In4Ga3P3Se6 (F222) (light: sun, lifetime: 1, gap: HSE06, bands: semilocal) was studied in a photovoltaic cell's simulation (drift-diffusion, with HSE06's gap and AMSET on r²SCAN's bands), where its solar-to-electric conversion efficiency equals 15.4 %, its open-circuit voltage under solar illumination equals 0.68 V, its short-circuit photocurrent normalised to incident solar power equals 303 mA/W and its fill factor (FF) under sunlight equals 75 %.
Within a photovoltaic cell's simulation (drift-diffusion from r²SCAN+rVV10 and HSE06, with an input set by hand), LiGa2SbSe2 (I-4m2) (light: sun, lifetime: 1, gap: HSE06, bands: semilocal, shift: 0.8) (remark: with an input set by hand) is found to have a solar-to-electric conversion efficiency of 18.6 %, an open-circuit voltage under solar illumination of 0.92 V, a short-circuit photocurrent normalised to incident solar power of 251 mA/W and a fill factor (FF) under sunlight of 81 %.
HgZn2In4Se9 (P1) was studied in a photovoltaic cell's simulation (drift-diffusion, with HSE06's gap and AMSET on r²SCAN's bands), where its solar-to-electric conversion efficiency equals 18.2 %, its fill factor (FF) under sunlight equals 79 %, its short-circuit photocurrent normalised to incident solar power equals 255 mA/W and its open-circuit voltage under solar illumination equals 0.90 V.
Within a photovoltaic cell's simulation (drift-diffusion, with HSE06's gap and AMSET on r²SCAN's bands), tetragonal MgIn2SnP4 (I-42m, tetragonal) (light: sun, lifetime: 1, gap: HSE06, bands: semilocal) is found to have a solar-to-electric conversion efficiency of 17.7 %, an open-circuit voltage under solar illumination of 1.12 V, a short-circuit photocurrent normalised to incident solar power of 190 mA/W and a fill factor (FF) under sunlight of 83 %.
Within a photovoltaic cell's simulation (drift-diffusion, with HSE06's gap and AMSET on r²SCAN's bands), hexagonal In2TeSe (P-6m2, hexagonal) is found to have a solar-to-electric conversion efficiency of 1.4 %, a fill factor (FF) under sunlight of 39 %, a short-circuit photocurrent normalised to incident solar power of 373 mA/W and an open-circuit voltage under solar illumination of 0.10 V.
Within a photovoltaic cell's simulation (drift-diffusion, with HSE06's gap and AMSET on r²SCAN's bands), Ga3AlAs4 (I-42m) (light: sun, lifetime: 1, gap: HSE06, bands: semilocal) is found to have a solar-to-electric conversion efficiency of 19.1 %, an open-circuit voltage under solar illumination of 0.97 V, a short-circuit photocurrent normalised to incident solar power of 242 mA/W and a fill factor (FF) under sunlight of 82 %.
Within a photovoltaic cell's simulation (drift-diffusion, with HSE06's gap and AMSET on r²SCAN's bands), orthorhombic In3Te4Br (Pna21, orthorhombic) is found to have a solar-to-electric conversion efficiency of 15.2 %, a fill factor (FF) under sunlight of 80 %, a short-circuit photocurrent normalised to incident solar power of 198 mA/W and an open-circuit voltage under solar illumination of 0.96 V.
tetragonal AgBe2InTe4 (I-4, tetragonal) (light: sun, lifetime: 1, gap: HSE06, bands: semilocal) was studied in a photovoltaic cell's simulation (drift-diffusion, with HSE06's gap and AMSET on r²SCAN's bands), where its solar-to-electric conversion efficiency equals 16.2 %, its open-circuit voltage under solar illumination equals 0.72 V, its short-circuit photocurrent normalised to incident solar power equals 293 mA/W and its fill factor (FF) under sunlight equals 77 %.